Computed values

Within r²SCAN, MnCuYGe₂ (I-4m2) is found to have a volume per atom of 17.4 Å³/atom.
Tl3ClBr2 (Immm) was studied in LDA, where its volume per atom equals 31.8 Å³/atom.
ZnSnSSe (P2/m) was studied in LDA, where its largest normal-mode wavenumber at the simulation cell's Brillouin-zone center equals 215.2 cm^-1.
AuZr₂As₄ (P-4m2) was studied in HSE, where its formation enthalpy equals -0.80 eV per atom.
Within SevenNet-0 (machine-learned potential), NbAsS (Immm) (+3% uniaxial strain parallel to [001]) is found to have a volume per atom of 17.9 Å³/atom.
AlCd₂LiSe₄ (I-4) (at 2 gigapascals) was studied in DD-r2SCANH, where its calculated smallest valence-to-conduction band gap at the same k-point equals 3.365 eV.
Within GGA-PBEsol, ordered LiAl₀.₅Ga₀.₅I₄ (C2) (-1.5% uniaxial strain parallel to [001]) (remark: without LO-TO splitting) is found to have a maximum zone-center phonon frequency (no LO-TO splitting) of 338 cm^-1.
Within GGA-PBEsol, Si₂Ge₃C (Imm2) is found to have a lowest Γ-point phonon frequency excluding acoustic modes (imaginary reported as negative) of 88.73 cm^-1.